First-principles data

ScAgZnAl [F$\bar{4}$3m] by LDA -> B$_0$ 111 GPa
SrAg$_2$PbGe [Imm2] by HSE06 -> B$_0$ 51 GPa
Zr$_3$C$_2$N [P$\bar{3}$m1] by MACE-MPA-0 (machine-learned potential) -> B$_0$ 264 GPa
MnCoAl [P4/nmm] by PBEsol -> B$_0$ 206 GPa
Pb$_2$ZrHfO$_6$ [R3m] by HSE06 -> B$_0$ 134 GPa
SnB$_2$TiS$_6$ [R$\bar{3}$] by SevenNet-l3i5 (machine-learned potential) -> B$_0$ 44 GPa
ZrNbRu [I4mm] by PET-MAD-S 1.6 (machine-learned potential) -> B$_0$ 143 GPa
Co$_2$MoSi$_3$ [P$\bar{4}$m2] by PBEsol -> B$_0$ 209 GPa
Ba2ZrTiS6 [Fm-3m] by MACE-MPA-0 (machine-learned potential) -> B$_0$ 63 GPa
MgRhZn [Imma] by MACE-MPA-0 (machine-learned potential) -> B$_0$ 96 GPa
BaSrZnGa [R3m] by PET-OMat-S (machine-learned potential) -> B$_0$ 19 GPa
LiAlTe$_2$ [P$\bar{3}$m1] by PBEsol -> B$_0$ 41 GPa
AcCuTeO$_6$ [P312] by MACE-MPA-0 (machine-learned potential) -> B$_0$ 112 GPa
V5Fe [P4/mmm] by MACE-MPA-0 (machine-learned potential) -> B$_0$ 202 GPa
Hf$_3$Zn$_2$In [P4/mmm] by PET-OMat-S (machine-learned potential) -> B$_0$ 102 GPa
Na2CdTiO4 [I-4] by PBEsol -> B$_0$ 65 GPa
Ba$_3$La [Cmmm] by HISS -> B$_0$ 12 GPa
Ta$_2$PdAuAl$_2$ [C2/m] by SevenNet-l3i5 (machine-learned potential) -> B$_0$ 180 GPa
MgYPdAg [F$\bar{4}$3m] by LDA -> B$_0$ 96 GPa
Ga2S5 [I4/m] by PBEsol -> B$_0$ 30 GPa
Ba2AuCu [Amm2] by PBEsol -> B$_0$ 27 GPa
Ge$_6$S$_5$Se [C2/m] by LDA -> B$_0$ 74 GPa
Hf$_3$Rh$_6$ZnGa$_2$ [Immm] by PET-MAD-S 1.6 (machine-learned potential) (remark: doubtful: the cell is unstable against strain in DFT) -> B$_0$ 179 GPa
rock-salt TiN [Fm-3m] by LDA -> B$_0$ 321 GPa [observed: bulk modulus 277 GPa]